DFT results

Formula	Case	Method	Remark	O 1s BE (vs. E_vac of the adsorbate-free surface, one-point calibration to experiment) [eV]	Oxygen 1s core-electron binding energy shift (ΔCEBE) from the same level in the substrate [eV]
amorphous InGaZnO4 with 6.9 OH per nm²	surface O atom (bonded to H, Ga and In, and to Ga of the adsorbate; donating an H bond to O; 2.0 Å below the adsorbate-free surface's top heavy atom) beside the adsorbed product of the step O-H* + O-GaMe2* → (O)2GaMe* + CH4 (earlier: GaMe3 binds at O-H and loses Me as CH4), coverage 0.86 per nm²	HSE06 ΔSCF on r²SCAN+rVV10 geometries	its lab check passed, but had no case like this; one small patch, and a learned potential made the glass; the surface is metastable, as it has a lower form; the product may have lower forms	536.16	1.62